SiH3Cl(ads) on CoSi2(111) with Si termination | r2SCAN+rVV10//rev-vdW-DF2 (remark: the same calculation in rev-vdW-DF2 missed its lab check on binding energies) | free energy of adsorption with harmonic vibrational contributions at 200 °C and 10 Pa 0.79 eV | free energy of adsorption with harmonic vibrational contributions at 300 °C and 10 Pa 1.00 eV | free energy of adsorption with harmonic vibrational contributions at 400 °C and 10 Pa 1.20 eV
rutile GeO2 (P42/mnm), Y on Ge's site, in its lowest form at each charge | hybrid DFT (HSE06) (remark: not checked against measurements) | Ω_rel for q = +1 with EF at the valence-band maximum 17.6 Å^3 | relaxation volume for q = +1, EF at the CBM 26.0 Å^3
gaseous TeEtCl⁻, doublet, anion of: chloro(ethyl)tellurium | ωB97X-D3(BJ) | distance from the tellurium centre to a ligand carbon atom 2.139 Å | distance between the tellurium and chlorine atoms 2.914 Å | θ_C-Te-Cl 80 deg
the gas-phase dissociative ionization e⁻ + AuCl(CNMe) → AuCl⁺ + CNMe + 2 e⁻, CNMe: methyl isocyanide | CCSD(T)//ωB97X-D3(BJ) (remark: not checked against measurements) | thermodynamic energy threshold E_thr at 0 K 13.21 eV
polar orthorhombic HfO2 whose cation sites are 6.25% Al and 6.25% Sc, with 3.12% of the O sites vacant to compensate, stress-free boundary conditions, one quasirandom Hf28Al2Sc2O62 simulation cell, whole-cell polarization switching that swaps polar and spacer layers | r2SCAN+rVV10 (remark: not checked against measurements) | polarisation switching barrier 44.3 meV per formula unit | ΔE(reversed − initial), same dopant site occupancy 30.0 meV per formula unit | c-axis spontaneous polarization, half the polarization change on switching 42.1 μC/cm²
an extra Cu atom in amorphous MgAl2O4, charge -1, Fermi level at mid-gap, mean over cells' lowest sites | HSE06 on r2SCAN geometries (remark: not checked against measurements; a learned potential made the glass) | solution energy referenced to the isolated Cu atom 1.24 eV
GaAs, Cl at the As position (Cl_As), charge +1, spin 1/2, about C3v symmetry, nucleus: Ga with 3 As at 2.45 to 2.46 Å, with the most spin | hybrid DFT (HSE06) (remark: this charge is never the stable one; the isotropic part lacks core polarization) | smallest-magnitude principal value of the ⁶⁹Ga hyperfine tensor 2179 MHz | ⁶⁹Ga A-tensor eigenvalue of intermediate magnitude 2179 MHz | ⁶⁹Ga A-tensor eigenvalue of largest magnitude 2415 MHz
TaSi2 (P6222), native Ta interstitial (Ta_i) | r2SCAN + dilute-defect thermodynamics (remark: not checked against measurements; may not be converged with the cell's size) | effective E_f of the defect in stoichiometric material at low T 6.97 eV
H-occupied O vacancy in amorphous Ga-Zn oxide with Ga:Zn = 1:5, averaged across sites | DFT (r2SCAN) (remark: a learned potential made the glass; not checked against measurements) | vacancy-filling energy per H relative to H2 gas, with charge 0 empty and +1 filled and the Fermi energy at the conduction-band minimum (negative if favorable) -0.51 eV | vacancy-filling energy per H relative to H2 gas, with charge +2 empty and +1 filled and the Fermi energy at the conduction-band minimum (negative if favorable) -0.86 eV
Si(100)-(2×1), with one OH and one H on each dimer, and every OH on the same side of the row, reaction O-H* + SiH3(NiPr2) → O-SiH3* + HNiPr2 (first ligand exchange), 1.18 nm² cell | transition-state theory on rev-vdW-DF2//r2SCAN+rVV10 (remark: r2SCAN+rVV10 missed its lab check on barriers) | log10 k for the surface reaction of the adsorbed reactant (k in s⁻¹, 100 °C) 7.4 | log10 k for the surface reaction of the adsorbed reactant (k in s⁻¹, 200 °C) 8.4 | log10 k for the surface reaction of the adsorbed reactant (k in s⁻¹, 300 °C) 9.0 | log10 k for the surface reaction of the adsorbed reactant (k in s⁻¹, 400 °C) 9.5
reaction Co(iPr-amd)2* + O* → Co(iPr-amd)* + CH3CH(CH3)NC(CH3)(O)NCH(CH3)CH3* on Co(0001), iPr-amd: N,N'-diisopropylacetamidinate | optB88-vdW//rev-vdW-DF2 (remark: the same calculation in rev-vdW-DF2 missed its lab check; the barrier may be far too high, as the path may not begin at the reactant's lowest pose; only an estimate, as no saddle converged) | activation barrier with respect to the separately adsorbed reactants 3.11 eV
Si0.5Ge0.5(100)-(2×1) with its dimer atoms each bearing one H, etch step (*Si)2(*SiH)GeH + H2O(g) → (*Si)(*SiH)GeH(OH) + *SiH (H2O breaking the Ge-Si back bond), one Ge at the site coordinated before the step to H at 1.54 Å and Si at 2.40, 2.41 and 2.44 Å, 1.22 nm² simulation cell | ωB97M-V//r2SCAN+rVV10 with a CCSD(T) cluster correction (remark: r2SCAN+rVV10 missed its lab check on barriers; one random arrangement of the alloy) | activation barrier relative to the adsorbed state 2.12 eV | transition state energy with respect to the separated reactants 1.88 eV | activation energy of the reverse reaction 1.14 eV | maximum energy climb along the reaction path, from any state to a later one 2.12 eV